First-principles data

ωB97M-V//ωB97X-D3(BJ) run on gaseous MoI4⁻, anion of: molybdenum tetraiodide finished: multiplicity of the electronic ground state = 4
B3LYP-D4/C-PCM run on transition state in the aqueous oxidation of the In-Sb bond of InCl2(H2O)-SbH2 (a cluster model of InSb) by Br2, 3 further explicit waters, etchant at 1 mol/L, one-step oxidation; at this point: In-Br forms, Sb-Br forms, In-Sb breaks and Br-Br breaks finished: In-Sb bond distance (bond to the leaving group) = 2.832 Å, modulus of the imaginary frequency ωi = 58 cm⁻¹, bond-forming In–Br distance = 5.312 Å, ∠(incoming group···central atom–leaving group) = 87 °
r2SCAN meta-GGA run on V3B4 in #71 (remark: not checked against measurements) finished: ballistic conductance per unit area across the (001) plane = 0.724 ×10¹⁵ S/m², ballistic conductance per unit area across the (100) plane = 0.892 ×10¹⁵ S/m², ballistic conductance per unit area across the (010) plane = 0.787 ×10¹⁵ S/m², ballistic conductance per unit area across the (110) plane = 0.801 ×10¹⁵ S/m², ballistic conductance per unit area across the (101) plane = 0.885 ×10¹⁵ S/m², ballistic conductance per unit area across the (011) plane = 0.783 ×10¹⁵ S/m²
r2SCAN+rVV10//rev-vdW-DF2 run on reaction Ru(dmpd)* + H* → Ru* + Hdmpd* on Ru(0001), Hdmpd: 2,4-dimethyl-1,3-pentadiene, dmpd: 2,4-dimethylpentadienyl (remark: this method puts whole depositions too far uphill) finished: reaction energy with each species adsorbed separately = 0.27 eV
transition-state theory on rev-vdW-DF2//r2SCAN+rVV10 run on bare TiN(100), reaction [C5H4N]* + Mo(NtBu)2(NMe2)2 → NMe2* + [C5H4N]Mo(NtBu)2(NMe2)* (Mo(NtBu)2(NMe2)2 = bis(tert-butylimido)bis(dimethylamido)molybdenum) at a full inhibitor layer of pyridine (bound by pyridine → C5H4N* + ½ H2; 4.5 per nm²), less one molecule per cell,, 1.78 nm² cell, gas at 10 Pa (remark: not checked against measurements; from a constrained structure, not a true saddle; with estimated vibrations) finished: log10 k_fwd (k_fwd in s⁻¹, adsorbed reactant) at 250 °C = -32.2
ωB97M-V/C-PCM//B3LYP-D4 run on the aqueous cleavage of the Si-O bond of Si(OH)3-OSi(OH)3 (a cluster model of SiO2) by water (helped by F⁻), 3 further explicit waters, etchant at 1 mol/L, associative path (remark: this method missed its lab check; the change with temperature is unreliable) finished: log10 k (Eyring, per bond, k in s⁻¹, 80 °C, 1 M etchant) = 2.8
r2SCAN ΔSCF on r2SCAN+rVV10 geometries run on clean Rh(111), C atom (in C6H14NSi; bonded to 3 H and C; one of 4 alike) of reacted SiH3(NiPr2) (split into C6H14NSi (on Rh) and 3 × H (on Rh)), coverage 1.01 per nm² (remark: its lab check passed, but had no case like this; other products may be lower; the hole is probably overscreened in this small cell; a charge-transfer final state, so the main line may lie higher) finished: C 1s binding energy (referenced to the Fermi level, calibrated to one measured line) = 284.60 eV
r2SCAN-D4//ωB97X-D3(BJ) run on gas-phase dissociative ionization e⁻ + InMe2(NH2) → InMe2⁺ + NH2 + 2 e⁻ (remark: not checked against measurements) finished: thermodynamic threshold (T = 0 K) = 8.94 eV
r2SCAN+rVV10 + transition-state theory with a kT/h prefactor run on single nitrogen vacancy close to the hBN/1L WSe2 heterointerface, 1.9 Å into the h-BN from interface 1, total charge +2, reaction: H in the N vacancy → the vacancy + H on a nearby anion (remark: one path at one site in one model; not checked against measurements) finished: decadic logarithm of the forward rate constant in 1/s, corrected for zero-point energy, at 125 °C = -5.9, decadic logarithm of the forward rate constant in 1/s, corrected for zero-point energy, at 400 °C = 2.0, common logarithm of the zero-point-corrected back-reaction rate in s⁻¹ at 125 °C = -0.7, common logarithm of the zero-point-corrected back-reaction rate in s⁻¹ at 400 °C = 5.1
RPBE//r2SCAN+rVV10 run on otherwise clean GaN(10-10), reaction In(CH3)2* → InCH3* + CH3* (decomposition of an adsorbed fragment; the group's CH3 moves to a surface Ga atom that is three or more bonds from its site, and its In atom bonds to a surface N atom that is two bonds from its site) at two bonded surface atoms (Ga-H and N-In(CH3)2), 1.32 nm² cell (remark: not checked against measurements; the surface rearranged as it relaxed) finished: reaction energy (ΔE_rxn) = -0.28 eV, ΔEr to the product at the lowest-energy site found = -0.75 eV
LAK on r2SCAN geometries run on amorphous multicomponent oxide with In, Ga and Zn cations in a mole ratio of 1:1:4, O atom (of a hydroxyl; neighbours Ga at 1.91 Å (which has 4 O), Zn at 2.06 Å (3 O), Zn at 2.46 Å (5 O); H at 0.983 Å; 0.98 Å from the defect) at interstitial H (charge -1; as a hydroxyl; nearest metals Ga at 2.4 Å, Zn at 2.5 Å, Zn at 2.6 Å, Ga at 2.8 Å and Ga at 3.0 Å) (remark: such values missed their lab check; a learned potential made the glass; it may ionize in a larger cell; metals trap two of the electrons, and in HSE06 such forms are almost never as stable as charge +1) finished: ¹⁷O C_Q = -5.63 MHz, quadrupolar asymmetry = 0.42
optB88-vdW on rev-vdW-DF2 geometries run on bare anatase TiO2(101) slab, ordered monolayer of the carboxylic acid C9H18O2 (R-COOH → RCOO* + H*, R = octyl, H* on a surface anion), 3.45 molecules per nm², 2 per cell (remark: not checked against measurements; protons moved, so the layer isn't quite the equation's product) finished: average reaction energy per adsorbate (uncoated surface and gas as reference, negative = favourable) = -2.21 eV